* ScInAl2O6 in R3, (11-20) biaxial strain, ε = -2%: MACE-MPA-0 (machine-learned potential) mean atomic volume 10.0 Å³/atom
* SnSe in Cmcm, under uniaxial strain of -0.5% in the [100] direction: r²SCAN electron band mass 0.22 m0
* VMoN2 in R-3m, on the lattice of TaMoN2: PBE net spin moment 0.34 μ_B/atom
* Y2HfTiO7 in Cm: LAK directionally averaged hole effective mass (harmonic mean) 1.603 m0